Simulation summary

PET-MAD-S 1.6 (machine-learned potential) run on Al3CuAg [P3m1] finished: bulk modulus = 97 GPa
GGA-PBEsol run on Sn3Pb3S3Te2Se [Cm] finished: bulk modulus = 47 GPa
PET-OMAD-S (machine-learned potential) run on Sn4KCsCl10 [I422] finished: bulk modulus = 13 GPa
PET-MAD-S 1.6+D3(BJ) (machine-learned potential) run on SnGeSb4Te8 [Cm] finished: bulk modulus = 32 GPa
GFN1-xTB (tight binding) run on In6SbAs2P3 [P31m] finished: bulk modulus = 59 GPa
GGA-PBEsol run on BiSc2O4Cl [P4/mmm] finished: bulk modulus = 106 GPa
GGA-PBEsol run on AlIn2PSb2 [Cm] finished: bulk modulus = 54 GPa
EAM (force field) run on Al4Ni3 [C2/m] finished: bulk modulus = 135 GPa
PET-OMAD-S+D3(BJ) (machine-learned potential) run on InAgI4 [P2/m] finished: bulk modulus = 25 GPa
PET-MAD-S 1.6+D3(BJ) (machine-learned potential) run on Ga3In3Se4Te2 [Cm] finished: bulk modulus = 28 GPa
MACE-MPA-0 (machine-learned potential) run on Mo2ReO9 [P-3m1] finished: bulk modulus = 193 GPa
MACE-MPA-0 (machine-learned potential) run on Nb3WO8 [Pmmm] finished: bulk modulus = 201 GPa
GGA-PBE run on In4PAs3 [Pmm2] finished: bulk modulus = 51 GPa
PET-MAD-S 1.6 (machine-learned potential) run on ThY3N4 [Pm-3m] finished: bulk modulus = 146 GPa
GGA-PBE run on ScLu3S4 [Pm-3m] finished: bulk modulus = 101 GPa
SevenNet-0 (machine-learned potential) run on W3Mn [Fm-3m] finished: bulk modulus = 280 GPa
GFN1-xTB (tight binding) run on PdNiCo6Si8 [R3] finished: bulk modulus = 161 GPa
MACE-MPA-0 (machine-learned potential) run on Sr2PbHfO6 [Fm-3m] finished: bulk modulus = 144 GPa
GGA-PBE run on zinc metatitanate [C2/m] finished: bulk modulus = 129 GPa
SevenNet-0 (machine-learned potential) run on Mg3Cs3BrCl8 [Cm] finished: bulk modulus = 19 GPa
GGA-PBE run on CdZn3Se4 [P-43m] finished: bulk modulus = 53 GPa
PET-MAD-S 1.6 (machine-learned potential) run on Ga4InSc3N8 [P1] finished: bulk modulus = 156 GPa
MACE-MPA-0 (machine-learned potential) run on B2Al2AsPSb2 [R3m] finished: bulk modulus = 84 GPa
MACE-MPA-0+D3(BJ) (machine-learned potential) run on Al3Ga3As3Sb2P [P31m] finished: bulk modulus = 75 GPa
SevenNet-0+D3(BJ) (machine-learned potential) run on In6Se5S [Cm] finished: bulk modulus = 29 GPa
PET-OMAD-S (machine-learned potential) run on GaAlIn3ScN6 [Cm] finished: bulk modulus = 148 GPa
GGA-PBEsol run on Cd2AsCl [P3m1] finished: bulk modulus = 32 GPa
PET-OMat-S (machine-learned potential) run on Fe2Cr [Fmmm] (remark: not the ground state) finished: bulk modulus = 153 GPa
PET-MAD-S 1.6 (machine-learned potential) run on MoW2Si6 [Fmmm] finished: bulk modulus = 199 GPa
MACE-MPA-0+D3(BJ) (machine-learned potential) run on ScYGeSiO7 [P1] finished: bulk modulus = 134 GPa
SevenNet-0 (machine-learned potential) run on Mg4OF6 [P42/nmc] finished: bulk modulus = 82 GPa
EAM (force field) run on Mo3W2Ta [Cmm2] finished: bulk modulus = 267 GPa